Simulation summary

## thallium gallium telluride (TlGaTe2) in I4/mcm, #140, neutral Tl monovacancy (V(Tl)), Tl-rich chemical potentials
r2SCAN+rVV10 results
ΔEf: 1.1 eV

## zirconium zinc oxide (Zr3Zn2O) in P4132, #213, (310) surface
r²SCAN results
vacuum work function: 3.7 eV

## niobium iridium carbide (Nb15IrC8) in Cm, #8
r²SCAN results
net magnetic moment μ: 0.0 μ_B/atom

## Fe7Tc(AsO4)8 in Pm, #6
r2SCAN+U results
remark: the magnetic order is undecided
net magnetic moment μ: 0.0 μ_B/atom

## Bi4As2Se3 in P-3m1, #164, neutral Se monovacancy (V(Se))
r²SCAN results
total magnetic moment difference (cell with one vacancy minus perfect cell): 0.00 Bohr magnetons

## Y27SbN26 in Fm-3m, #225
r2SCANh results
net magnetic moment μ: 0.0 μ_B/atom

## KEuAsSe3 in P21/c, #14
r2SCAN+rVV10 results
heat of formation: -1.2 eV per atom

## CaWO4 in I41/a, (001) surface
r²SCAN results
remark: on (001), next to O and W
H2 dissociated-state energy with the fragments next to each other (r2SCAN meta-GGA): 0.77 eV

## barium yttrium copper sulfide (BaYCuS3) in Cmcm, #63
r²SCAN results
volumetric mass density: 4.61 g/cc
energy above the convex hull of competing phases: -59 meV/atom
crystal binding energy relative to isolated atoms: 5.14 eV per atom

## neodymium tungsten carbide (Nd2W2C3) in C2/m, #12
r²SCAN results
shear modulus G: 99 GPa
E-modulus: 246 GPa

## intermetallic YIn2 in I41/amd, #141
r²SCAN results
shear modulus G: 34 GPa
E-modulus: 86 GPa

## LaIr2Si2 in I4/mmm
PBEsol results
heat of formation: -1.1 eV per atom

## copper beryllium gallium selenide (CuBe2GaSe4) in I-4, #82, (101) surface
r2SCAN+rVV10 results
E_surf: 0.9 J/m^2

## inverse spinel Zn2SnO4 in Imma, put: donor, on: cation, density: saturated, kelvin: 300, level: ddrsh
py-sc-fermi, on DD-RSH-CAM's dopant levels and band edges results
log₁₀ of the 300 K free-electron density in electrons per cubic centimeter: 16.4
log₁₀ ND (dissolved donors, cm⁻³): 20.2
Fermi level position below the conduction band minimum at room temperature: 0.12 eV

## scandium hafnium silicide (Sc5Hf5Si6) in Amm2, #38
r²SCAN results
remark: 46% if the elements aren't told apart
Wulff area fraction of the main facet family: 31.1 %

## magnesium chromium oxide (MgCrO4) in Cmcm, #63
r2SCAN+U results
shear modulus G: 48 GPa
E-modulus: 118 GPa